| Compound | Space group | Method | Result |
|---|---|---|---|
| ilmenite-type KSbO3 | - | r2SCAN+rVV10 | theoretical density 4.57 g/cm^3; cohesive energy 4.29 eV per atom |
| CdBe2Te3 | Cc | r2SCAN+rVV10 | theoretical density 5.48 g/cm^3; ΔE vs. competing phases 30 meV per atom; cohesive energy 3.22 eV per atom |
| ZnBeO2 | Pna2_1 | DFT (r2SCAN) | theoretical density 4.91 g/cm^3; ΔE vs. competing phases 27 meV per atom; cohesive energy 5.02 eV per atom |
| La2ZrO5 | Pnma | r2SCAN+rVV10 | theoretical density 5.70 g/cm^3; ΔE vs. competing phases 38 meV per atom; cohesive energy 7.36 eV per atom |